orthorhombic CaPbO<sub>2</sub> in #51 was studied in PBEsol, where its bulk modulus equals 65 GPa.

Within PBEsol, monoclinic ordered Cs<sub>0.5</sub>Na<sub>1.5</sub>S in #12 is found to have a bulk modulus of 18 GPa.

Within MACE-MPA-0 (machine-learned potential), K2TaNbO6 in Fm-3m is found to have a bulk modulus of 167 GPa.

NbMoN2 in P-3m1 was studied in MACE-MPA-0 (machine-learned potential), where its bulk modulus equals 384 GPa.